Calculated properties

compound, symmetry, case, theory, remark, result
monoclinic HfO₂ (1̄11) surface after fluorination (18.3 × 10¹⁴ F atoms/cm²), -, "Si atom (bonded to 3 H and Si; 1.5 Å above the adsorbate-free surface's top heavy atom) of intact adsorbed Si2H6, surface coverage 0.76 nm⁻²", HSE06 ΔSCF on r2SCAN+rVV10 geometries, "its lab check passed, but had no case like this; the surface is metastable, as it has a lower form", "core-level Si 2p3/2 binding energy (from the vacuum level of the adsorbate-free surface, calibrated to one measured line) 106.70 eV"
GaN, -, "Al_Ga–B_Ga pair, charge +1, spin 1/2, about Cs symmetry, nucleus: Ga with 4 N at 1.93 to 2.05 Å, 5.23 Å from the atom with the most spin, mean of 2 alike", PBEsol on HSE06 geometries, -, quadrupole coupling eQVzz/h of ⁶⁹Ga 23.2 MHz; net spin on the atom (in its Voronoi cell) 0.001 electrons
amorphous Ga-Zn oxide (Ga:Zn = 1:2), -, "Zn atom (bonded to 3 O; 3.44 Å from the defect) at an O vacancy (charge 0; the missing O was bonded to 1 Ga and 3 Zn; nearest metals Zn at 1.5 Å, Ga at 1.7 Å, Zn at 2.2 Å, Zn at 2.2 Å and Zn at 3.3 Å)", LAK on r2SCAN geometries, such values missed their lab check; a learned potential made the glass, quadrupole coupling C_Q of ⁶⁷Zn 53.2 MHz
bixbyite Y₂O₃, -, "Ca_Y–Hf_Y pair, charge -1, spin 1/2, on the Y site with 6 O at a mean 2.28 Å and the Y site with 6 O at a mean 2.28 Å, about C1 symmetry, nucleus: O with 4 Y at 2.22 to 2.28 Å, 4.15 Å from the atom with the most spin", HSE06, -, principal ¹⁷O hyperfine value (smallest in size) -12.4 MHz; principal ¹⁷O hyperfine value (middle in size) -12.9 MHz; principal ¹⁷O hyperfine value (largest in size) -23.2 MHz; core-polarization part of the isotropic ¹⁷O hyperfine coupling 2.17 MHz
germanium dangling bond with three silicon neighbors near the interface between SiO₂ and relaxed Si₀.₇₅Ge₀.₂₅(001), -, "0.5 Å into the Si0.75Ge0.25 from interface 2, total charge 0, reaction: Ge• + NH3 → Ge-NH2 + H", r2SCAN+rVV10, "one path at one site in one model; the bonds that change differ from those named; the released atom ends up bonded, not free; the products have a lower arrangement; not checked against measurements", energy of the final state relative to the neutral dangling bond alone and NH3 in the gas 0.95 eV
"breaking of the Al-O bond in a cluster model of Al₂O₃, Al(OH)F(H₂O)-OAl(OH)₂(H₂O), on reaction with HF in the aqueous phase", -, "with 3 extra explicit water molecules and 1 M etchant, route where the new group first attaches to the metal", PBE0-D3(BJ)/SMD//B3LYP-D4, "this method missed its lab check; the change with temperature is unreliable; the metal has fewer neighbors than in many solids, so may react far more easily than its film; the metal may hold too few waters; ωB97M-V's barriers on metals are below measured ones; forms with a further bridge, which can be much lower, were left out", "log10 of the Eyring rate per bond in s⁻¹ (80 °C, 1 mol/L of etchant) 5.7"
wurtzite Al₀.₇₅Y₀.₂₅N(0001) capacitor with Hf(0001) electrodes under short-circuit boundary conditions, -, "8 cation planes thick, ordered alloy with zigzag chains of the rarer cation, hcp Hf strained to fit the film, single domain, at the interface that the polarization points away from", r2SCAN+rVV10, not checked against measurements; the electrode is strained by up to 5.0%; an interface reacted, areal density of contacts from the film's N to the electrode's Hf 48.3 per nm²; shortest length of contacts from the film's N to the electrode's Hf 2.20 Å; mean length of contacts from the film's N to the electrode's Hf 2.29 Å; areal density of contacts from the film's Al to the electrode's Hf 24.2 per nm²; shortest length of contacts from the film's Al to the electrode's Hf 2.85 Å; mean length of contacts from the film's Al to the electrode's Hf 2.94 Å
unpassivated IrO₂(110) surface, -, "etch step *Ir + *OH + HBr(g) → *Ir-Br + H2O(g) (HBr turning OH into H2O; once the site has reacted with 1 HBr), 1.20 nm² slab cell", r2SCAN+rVV10, -, length of the new Ir-Br bond in the product 2.41 Å
Mo3Si, Pm-3n, "Cr3Si-type structure, in shear on (001) along [010], other stresses relaxed", r2SCAN, this method missed its lab check; in r2SCAN an instability sets in before the peak, ideal shear strength (first peak of the true stress) 24.1 GPa; ratio of the ideal strength to the shear modulus 0.202
cubic Si, Fd3̄m, "interstitial La at the perfect screw dislocation, Burgers vector 1/2⟨110⟩, line along ⟨110⟩, core structure: glide set, reconstructed with a double period, one defect per 15.4 Å of line", r2SCAN, "this method missed its lab check; the clean core has a lower form, which was corrected for", "binding energy to the dislocation (positive if they attract, Fermi level 0.21 eV above the valence band) 3.49 eV; binding energy to the dislocation (positive if they attract, Fermi level 0.57 eV above the valence band) 3.50 eV"
6-atom Co nucleus on low-cristobalite SiO₂(101) covered with 4.9 NH₂ per nm², -, "lowest-energy structure found, unreacted with the surface", PBEsol, "the same calculation in r2SCAN+rVV10 missed its lab check; may include a change of the surface itself; rests on an intact structure that is metastable against reacting with the surface; the surface is metastable, as it has a lower form", energy to split into adsorbed clusters of 4 and 2 atoms 3.73 eV
ferroelectric orthorhombic (Pca2_1) Hf₀.₅Zr₀.₅O₂(111) sandwiched between short-circuited Pt(111) electrodes, -, "6 cation planes thick, ordered alloy, fcc Pt strained to fit the film, abrupt single-domain model, polarization counted from cubic fluorite, with 1 O added for each outermost cation at its top interface, polarized away from the top interface, planes counted from the interface that the polarization points away from", r2SCAN+rVV10, not checked against measurements; an electrode reconstructed, density of states at the Fermi level in cation plane 1 0.012 per eV per cation; density of states at the Fermi level in cation plane 2 0.00089 per eV per cation; density of states at the Fermi level in cation plane 3 4.8e-05 per eV per cation; density of states at the Fermi level in cation plane 4 0.00011 per eV per cation; density of states at the Fermi level in cation plane 5 0.0020 per eV per cation; density of states at the Fermi level in cation plane 6 0.031 per eV per cation
a free-standing (101) film of 8 cation layers cut from polar orthorhombic (Pca21) Hf0.5Zr0.5O2, -, "polar axis c, Hf and Zr in alternate planes, with 1 × (O added as a peroxide) on each face per 37 Å² cell", LDA on r2SCAN+rVV10 geometries, not checked against measurements; includes the effect of the field from its faces' net charge; the bare film is only metastable; it may have no barrier to the lower form; only metastable, "energy change from the bare film (per O added as a peroxide, taking up O2, negative if favorable) -0.813 eV"
"Ge–Ge bond-breaking reaction of N(CH₃)₄⁺/OH⁻ with GeH(OH)₂-GeH₃, a cluster model for germanium, in water", -, "3 extra explicit H2O, [preassociated etchant] = 1 M, associative mechanism", ωB97M-V/SMD//B3LYP-D4, this method missed its lab check, Gibbs energy of the product complex relative to the separated reactants (25 °C) -5.5 kJ/mol
"fluorinated β-Ga2O3(010), with 11.6 F per nm²", -, "ligand transfer F* + AlCl(CH3)2 → Cl* + AlF(CH3)2, which hands Cl to a top Ga atom (originally bonded to 3 F and 2 O), 1.37 nm² cell", ωB97M-V//r2SCAN+rVV10, "not checked against measurements; the ligand ends on another atom; the surface is metastable, as it has a lower form", reaction energy (from the separated reactants to the separated products) -0.59 eV; desorption energy of the gaseous product 1.64 eV
CuAu-ordered Ga₀.₅Al₀.₅As, -, "Ir_Ga center, chemically ordered alloy", r2SCAN with HSE06 band edges, -, lowest stable charge -1 e
corundum (Al₂O₃), -, "Mo_Al center, charge -1, spin 1, about C3 symmetry, nucleus: Al with 6 O at 1.88 to 2.00 Å, 2.53 Å from the atom with the most spin", PBEsol on HSE06 geometries, -, quadrupole coupling eQVzz/h of ²⁷Al -1.24 MHz; net spin on the atom (in its Voronoi cell) -0.006 electrons
orthorhombic ordered Mg₀.₅Zn₀.₅O, Pmc2₁, "La_Mg center, chemically ordered alloy", DD-RSH-CAM, a further charge may be stable; this method missed its lab check, highest stable charge 1 e; lowest stable charge 0.00 e
"cleavage by OH⁻ with N(CH₃)₄⁺ of the Si–N bond of Si(OSiH₃)₃–NHSiH₃, a silicon oxynitride cluster, in aqueous medium", -, "3 extra explicit H2O, [preassociated etchant] = 1 M, associative mechanism", r2SCAN-D4/SMD//B3LYP-D4, this method missed its lab check, "Gibbs energy of the reactant complex relative to the separated reactants (25 °C) 27.0 kJ/mol; Gibbs energy of the first transition state relative to the separated reactants (Si-O forms, 25 °C) 36.2 kJ/mol; Gibbs energy of the intermediate relative to the separated reactants (adduct, 25 °C) -6.4 kJ/mol; Gibbs energy of the second transition state relative to the separated reactants (Si-N breaks and 2 H transfers, 25 °C) 33.9 kJ/mol; Gibbs energy of the product complex relative to the separated reactants (25 °C) -44.4 kJ/mol"
reaction 5 Ti(N(CH3)2)4(g) + 3/2 Si3H8(g) → Ti5Si3(s) + 20 CH3NCH2(g) + 13 H2(g) + 3/2 SiH4(g), -, -, CCSD(T) with measured sublimation enthalpies and rev-vdW-DF2's formation energy of the solid, -, reaction enthalpy at 298 K 22.40 eV
"Si0.5Ge0.5(100)-(2×1), with one H on each dimer atom", -, "etch step (*Si)Ge(OH)3 + H2O(g) + H2O(g) → *SiH + Ge(OH)4(g) + H2O(g) (H2O breaking the last Ge-Si back bond, with a second H2O as the proton's relay; once the site has reacted with 2 H2O), at the Ge that starts bonded to O at 1.78, O at 1.79, O at 1.80 and Si at 2.39 Å, whose 2.39 Å bond breaks, 1.22 nm² cell", r2SCAN+rVV10, not checked against measurements; may include the relief of strain in an etched pit; one random arrangement of the alloy, "reaction energy (from the separated reactants to the separated products) 0.14 eV; reaction energy (from the separated reactants to the adsorbed products, before desorption) -0.82 eV; desorption energy of both gaseous products 0.96 eV"
bilayer of WSiGeN4 (N-Ge-N-W-N-Si-N from the bottom) on WSi2N4 in AbBcBbA CbBaBbC stacking, -, "site order bottom to top, uppercase = anion, coherently strained layers", HSE06 on r2SCAN+rVV10 geometries, not checked against measurements, calculated band gap 1.94 eV
β-Si3N4(0001) with 6.0 F and 6.0 NH per nm², -, "ligand transfer F* + Ga(NMe2)3 → NMe2* + GaF(NMe2)2, which hands NMe2 to a top Si atom (originally bonded to 3 N and 1 F), 1.50 nm² cell", RPBE//r2SCAN+rVV10, r2SCAN+rVV10 missed its lab check on barriers, "activation barrier (from the adsorbed state) 2.02 eV; transition-state energy (relative to the separated reactants) 2.52 eV; reverse barrier (from the adsorbed products) 1.47 eV; overall barrier (largest rise from any state to a later one, desorption included) 2.52 eV"
the gas-phase ligand exchange Si(OCH3)4 + Zn(C2H5)2 → Si(CH2CH3)(OCH3)3 + Zn(C2H5)(CH3O), -, -, ωB97X-D3(BJ), -, Si-O distance (reacting bond in the first reactant) 1.63 Å; Si-O Mayer bond order (reacting bond in the first reactant) 1.21; Hirshfeld charge on the Si in the first reactant 0.55 e; Zn-C distance (reacting bond in the second reactant) 1.96 Å; Zn-C Mayer bond order (reacting bond in the second reactant) 0.97; Hirshfeld charge on the Zn in the second reactant 0.48 e
"three-coordinated Si defect (2 × Si, 1 × O neighbors) near the interface of Si(001) with HfSiO₄", -, "0.6 Å into the Si from interface 2, the lower (001) face of Si against HfSiO4, total charge 0, reaction: Si• + H2S → Si-SH + H", r2SCAN+rVV10 + transition-state theory with a kT/h prefactor, "one path at one site in one model; the bonds that change differ from those named; the released atom ends up bonded, not free; not checked against measurements", log10 of the zero-point-corrected reverse rate per second (at 125 °C) 2.8; log10 of the zero-point-corrected reverse rate per second (at 400 °C) 7.2
the intermediate in the aqueous cleavage of the Ge-Ge bond of GeH2(GeH3)-GeH3 (a cluster model of germanium) by OH⁻, -, "1 further explicit water, etchant at 1 mol/L, direct path with no adduct; at this point: with the bond broken and a new group on the center", ωB97M-V/SMD//B3LYP-D4, -, intrinsic atomic orbital charge on the central Ge 0.68 e; intrinsic atomic orbital charge on the leaving Ge -0.41 e; Ge-O Wiberg bond order (new bond) 0.73
a Si dangling bond (backed by two O and one Si) near the interface of SiO2 on Si(110), -, "1.4 Å into the amorphous SiO2 from interface 1, total charge 0, reaction: among the atoms of Si• + H2S, a step that breaks S-H and forms Si-H", LC-ωPBE, one path at one site in one model; a more direct path may be much lower; not checked against measurements, energy of the transition state relative to the neutral dangling bond alone and H2S in the gas 1.06 eV
hexagonal La₂O₃, -, "Ge_La center, total magnetic moment 1 μB for q = 0 and 0 μB for q = -1, metastable configuration at q = -1", HISS, one charge is never the lowest (negative U); one vibration describes it poorly; the host also self-traps holes; such values missed their lab check, emission width at 0 K (hole capture at charge -1) 0.46 eV
orthorhombic TiSi₂, Cmcm, "free-standing 1.78 nm thick (001) film, decomposed using atomic-sphere projections, conduction along [100] at 300 K, film of 10 atomic planes", r2SCAN, -, "share of the ballistic conductance (layer 1 from the top, Ti/Si) 10.5 %; share of the ballistic conductance (layer 2 from the top, Ti/Si) 10.3 %; share of the ballistic conductance (layer 3 from the top, Ti/Si) 9.6 %; share of the ballistic conductance (layer 4 from the top, Ti/Si) 10.3 %; share of the ballistic conductance (layer 5 from the top, Ti/Si) 9.3 %"
product complex of the gas-phase protolysis Ir(acac)(CO)2 + HBr → IrBr(CO)2 + Hacac, -, "singlet; Hacac: acetylacetone (enol), acac: acetylacetonate", ωB97X-D3(BJ), -, H-O distance (bond that the reaction forms) 0.99 Å; H-O Mayer bond order (bond that the reaction forms) 0.91
clean rutile GeO₂(110), -, "ordered monolayer of the alcohol C10H5F17O (R-OH → RO* + H*, R = 1H,1H,2H,2H-perfluorodecyl, H* on a surface anion), surface density 3.74 molecules per nm², 2 in each cell", r2SCAN+rVV10 on rev-vdW-DF2 geometries, "not checked against measurements; sensitive to the slab's thickness; protons moved, so the layer isn't quite the equation's product", "reaction energy per molecule (from the uncoated surface and the gas, negative if favourable) -2.42 eV"
Ta2AlC, P63/mmc, "Be migration by the vacancy mechanism, on Al's site, paired with a vacancy of Al", r2SCAN, not checked against measurements, solute-vacancy binding energy (positive if they attract) -0.07 eV